Simulation summary

Calculations on the reactant complex of the gas-phase protolysis NbH3Cp2 + HI → NbH2Cp2I + H2 (singlet) with PBE0-D3(BJ)//ωB97X-D3(BJ) (remark: not checked against measurements) yield an enthalpy at 298 K with respect to the infinitely separated reactants of -33.1 kJ/mol. With PBE0-D3(BJ)//ωB97X-D3(BJ), we obtain for the reactant complex of the gas-phase protolysis Ir(acac)(cod) + CH3CH(CH3)OH → Ir(CH3CH(CH3)O)(cod) + Hacac (singlet; Hacac: acetylacetone (enol), acac: acetylacetonate, cod: 1,5-cyclooctadiene) (remark: not checked against measurements) an enthalpy at 298 K with respect to the infinitely separated reactants of -31.8 kJ/mol. Calculations on the reactant complex of the gas-phase protolysis MoH2(EtCp)2 + HCOOH → MoH2(EtCp)(HCOO) + EtCpH (singlet; EtCpH: 1-ethylcyclopentadiene) with PBE0-D3(BJ)//ωB97X-D3(BJ) (remark: not checked against measurements) yield an enthalpy at 298 K with respect to the infinitely separated reactants of -42.6 kJ/mol. Calculations on the post-reaction complex of the ligand exchange TaI5 + GeH4 → TaHI4 + GeH3I in the gas phase (spin multiplicity 1) with PW6B95-D3(BJ)//ωB97X-D3(BJ) (remark: not checked against measurements) yield an enthalpy at 298 K with respect to the infinitely separated reactants of -1.1 kJ/mol. With PW6B95-D3(BJ)//ωB97X-D3(BJ), we obtain for the reactant complex of the gas-phase reaction Al(CH3CH(CH3)O)(CH3)2 + SiCl(OSiH3)3 → Al(CH3CH(CH3)O)(CH3)Cl + Si(CH3)(OSiH3)3 (singlet; second reactant: a molecular model of a chloride; surface modeled: silica) (remark: not checked against measurements) an enthalpy at 298 K with respect to the infinitely separated reactants of -100.9 kJ/mol. Calculations on the product complex of the gas-phase ligand exchange WH2Cl3 + AlH3 → WH3Cl2 + AlH2Cl (doublet) with r²SCAN-D4//ωB97X-D3(BJ) (ωB97X-V for some structures) (remark: not checked against measurements; a structure keeps a stray imaginary mode; strong spin-orbit coupling is left out) yield an enthalpy at 298 K with respect to the infinitely separated reactants of -192.6 kJ/mol. With PBE0-D3(BJ)//ωB97X-D3(BJ), we obtain for an intermediate of the gas-phase ligand exchange AlH(C2H5)2 + AlH3 → AlH2(C2H5) + AlH2(C2H5) (total spin 0, having both the existing and the new bonds) (remark: not checked against measurements) an enthalpy at 298 K with respect to the infinitely separated reactants of -130.1 kJ/mol. With ωB97M-V//ωB97X-D3(BJ), we obtain for the reactant complex of the gas-phase protolysis Al(CH3CH(CH3)O)(CH3)2 + HBr → Al(CH3)2Br + CH3CH(CH3)OH (spin multiplicity 1) (remark: not checked against measurements) an enthalpy at 298 K with respect to the infinitely separated reactants of -29.5 kJ/mol. Calculations on the reactant complex of the gas-phase abstraction Co(tmeda)Cl2 + OH → Co(CH3N(CH3)CH2CHN(CH3)CH3)Cl2 + H2O (triplet; tmeda: tetramethylethylenediamine) with PW6B95-D3(BJ)//ωB97X-D3(BJ) (remark: not checked against measurements; spin-contaminated) yield an enthalpy at 298 K with respect to the infinitely separated reactants of -130.3 kJ/mol. With ωB97M-V//ωB97X-D3(BJ), we obtain for the reactant complex of the gas-phase ligand exchange Al(CH3CH(CH3)O)(CH3)2 + In(CH3)3 → Al(CH3)3 + In(CH3CH(CH3)O)(CH3)2 (spin multiplicity 1) (remark: not checked against measurements) an enthalpy at 298 K with respect to the infinitely separated reactants of -50.8 kJ/mol. Calculations on the reactant complex of the gas-phase reaction Ru(C2H5)Cp(CO)2 + HOSiH2OSiH2OH → Ru(OSiH2OSiH2OH)Cp(CO)2 + C2H6 (singlet; path: proton relay through the neighboring OH; second reactant: a molecular model of a pair of neighbouring silanols; surface modeled: silica) with PW6B95-D3(BJ)//ωB97X-D3(BJ) (remark: not checked against measurements) yield an enthalpy at 298 K with respect to the infinitely separated reactants of -28.4 kJ/mol. Calculations on the product complex for the gas-phase protonolysis reaction GaF2I + HI → GaFI2 + HF (spin multiplicity 1) with PW6B95-D3(BJ)//ωB97X-D3(BJ) (remark: not checked against measurements) yield an enthalpy at 298 K with respect to the infinitely separated reactants of -73.0 kJ/mol. Calculations on a gas-phase ligand-exchange intermediate (reactants SnCl2 + AlH(CH3)2, products SnHCl + Al(CH3)2Cl) (total spin 0, having both the existing and the new bonds) with PW6B95-D3(BJ)//ωB97X-D3(BJ) (remark: not checked against measurements) yield an enthalpy at 298 K with respect to the infinitely separated reactants of -141.2 kJ/mol. With r²SCAN-D4//ωB97X-D3(BJ), we obtain for the product complex of the gas-phase abstraction Co(tmeda)Cl2 + NH2 → Co(CH3N(CH2)CH2CH2N(CH3)CH3)Cl2 + NH3 (triplet; tmeda: tetramethylethylenediamine) (remark: not checked against measurements; spin-contaminated) an enthalpy at 298 K with respect to the infinitely separated reactants of -158.1 kJ/mol. With ωB97M-V//ωB97X-D3(BJ), we obtain for the reactant complex of the gas-phase protolysis Cu(dmap)2 + CH3CH(CH3)OH → Cu(CH3CH(CH3)O)(dmap) + Hdmap (doublet; Hdmap: 1-dimethylamino-2-propanol, dmap: 1-dimethylamino-2-propoxide) (remark: not checked against measurements) an enthalpy at 298 K with respect to the infinitely separated reactants of -51.4 kJ/mol. Calculations on the product complex of the gas-phase protolysis Pt(CH3)3Cp + CH3OH → Pt(CH3O)(CH3)3 + CpH (singlet) with ωB97M-V//ωB97X-D3(BJ) (remark: not checked against measurements) yield an enthalpy at 298 K with respect to the infinitely separated reactants of 70.1 kJ/mol. Calculations on the reactant-complex minimum on the gas-phase potential energy surface for the oxidative addition RuH2(PF3)3 + SiH2Cl2 → RuH3(SiHCl2)(PF3)3 (spin multiplicity 1) with PBE0-D3(BJ)//ωB97X-D3(BJ) (remark: not checked against measurements) yield an enthalpy at 298 K with respect to the infinitely separated reactants of -71.7 kJ/mol. Calculations on an intermediate of the gas-phase ligand exchange ScCp2Cl + AlCl3 → ScCpCl2 + AlCpCl2 (total spin 0, having both the existing and the new bonds) with PBE0-D3(BJ)//ωB97X-D3(BJ) (remark: not checked against measurements) yield an enthalpy at 298 K with respect to the infinitely separated reactants of -85.6 kJ/mol. With PBE0-D3(BJ)//ωB97X-D3(BJ), we obtain for the reactant complex of the gas-phase protolysis HfF4 + CH3CH(CH3)OH → Hf(CH3CH(CH3)O)F3 + HF (singlet) (remark: not checked against measurements) an enthalpy at 298 K with respect to the infinitely separated reactants of -88.4 kJ/mol. With ωB97M-V//ωB97X-D3(BJ), we obtain for the reactant complex of the gas-phase protolysis Cu(dmap)2 + CH3OH → Cu(CH3O)(dmap) + Hdmap (doublet; Hdmap: 1-dimethylamino-2-propanol, dmap: 1-dimethylamino-2-propoxide) (remark: not checked against measurements) an enthalpy at 298 K with respect to the infinitely separated reactants of -47.7 kJ/mol. Calculations on the WCl5···CH3C(O)OH reactant complex on the gas-phase protonolysis pathway to W(CH3C(O)O)Cl4 + HCl (total electron spin 1/2) with PW6B95-D3(BJ)//ωB97X-D3(BJ) (remark: not checked against measurements; strong spin-orbit coupling is left out) yield an enthalpy at 298 K with respect to the infinitely separated reactants of -89.6 kJ/mol. Calculations on the reactant complex of the gas-phase abstraction RhH(CO)4 + Cl → Rh(CO)4 + HCl (doublet) with r²SCAN-D4//ωB97X-D3(BJ) (remark: not checked against measurements) yield an enthalpy at 298 K with respect to the infinitely separated reactants of -101.5 kJ/mol. With PBE0-D3(BJ)//ωB97X-D3(BJ), we obtain for the reactant complex of the gas-phase protolysis ScCp2Cl + HCl → ScCpCl2 + CpH (spin multiplicity 1) (remark: not checked against measurements) an enthalpy at 298 K with respect to the infinitely separated reactants of -44.5 kJ/mol. Calculations on the gas-phase adduct of HfI4 with PH3 preceding protonolysis to Hf(PH2)I3 and HI (spin multiplicity 1) with r²SCAN-D4//ωB97X-D3(BJ) (remark: not checked against measurements) yield an enthalpy at 298 K with respect to the infinitely separated reactants of -42.9 kJ/mol. With PBE0-D3(BJ)//ωB97X-D3(BJ) (ωB97X-V for some structures), we obtain for an intermediate of the gas-phase ligand exchange MoHCl4 + BH3 → MoH2Cl3 + BH2Cl (doublet, with both the old and the new bonds, off the path) (remark: not checked against measurements) an enthalpy at 298 K with respect to the infinitely separated reactants of -99.9 kJ/mol. With PW6B95-D3(BJ)//ωB97X-D3(BJ), we obtain for the product complex of the gas-phase ligand exchange Rh(hfac)(CO)2 + SiH2Cl2 → RhCl(CO)2 + SiH2ClOC(CF3)(CHC(CF3)(O)) (singlet; hfac: hexafluoroacetylacetonate) (remark: not checked against measurements) an enthalpy at 298 K with respect to the infinitely separated reactants of 1.7 kJ/mol. With r²SCAN-D4//ωB97X-D3(BJ), we obtain for the reactant-complex minimum on the gas-phase potential energy surface for the oxidative addition Co(CO)3 + CH3OH → CoH(CH3O)(CO)3 (total electron spin 1/2) (remark: not checked against measurements) an enthalpy at 298 K with respect to the infinitely separated reactants of -58.7 kJ/mol. Calculations on the reactant complex of the gas-phase abstraction TaH3Cp2 + CH3 → TaH2Cp2 + CH4 (doublet) with r²SCAN-D4//ωB97X-D3(BJ) (remark: not checked against measurements; strong spin-orbit coupling is left out) yield an enthalpy at 298 K with respect to the infinitely separated reactants of -4.8 kJ/mol. Calculations on the product complex of the gas-phase ligand exchange Sc(N(CH3)2)3 + Zn(C2H5)2 → Sc(N(CH3)2)2(C2H5) + Zn(N(CH3)2)(C2H5) (spin multiplicity 1) with PBE0-D3(BJ)//ωB97X-D3(BJ) (remark: not checked against measurements) yield an enthalpy at 298 K with respect to the infinitely separated reactants of -120.8 kJ/mol. With PBE0-D3(BJ)//ωB97X-D3(BJ), we obtain for the gas-phase adduct of InCl3 with CH3SH preceding protonolysis to In(CH3S)Cl2 and HCl (spin multiplicity 1) (remark: not checked against measurements) an enthalpy at 298 K with respect to the infinitely separated reactants of -90.3 kJ/mol. With PW6B95-D3(BJ)//ωB97X-D3(BJ), we obtain for the reactant complex of the gas-phase protolysis NbBr5 + HN(CH3)2 → Nb(N(CH3)2)Br4 + HBr (singlet) (remark: not checked against measurements) an enthalpy at 298 K with respect to the infinitely separated reactants of -113.8 kJ/mol. Calculations on the post-reaction complex of the ligand exchange TaH2F3 + AlH3 → TaH3F2 + AlH2F in the gas phase (spin multiplicity 1) with ωB97M-V//ωB97X-D3(BJ) (remark: not checked against measurements) yield an enthalpy at 298 K with respect to the infinitely separated reactants of -146.8 kJ/mol.